Simulation summary

crystal, theory, remark, nearest-neighbor S distance at the saddle point of the minimum-barrier hop [Å], height above the topmost atom of the clean surface at the saddle point of the lowest-barrier hop [Å], "q_Bader(TS), lowest-barrier hop [e]", unsigned Hirshfeld spin moment of the adatom in the transition state for the easiest hop [μ_B]
single Ge adatom on monolayer MoS₂, r²SCAN+rVV10, functionals disagree on its spin, 2.45, 1.95, 0.52, 0.87